1. CaAuSn (Imm2), (011) surface, ending in CaSn over Au: r2SCAN work function φ 3.34 eV
2. ScCuAu (I4mm), (110) surface, ending in ScCuAu over ScCuAu: r2SCAN work function φ 4.08 eV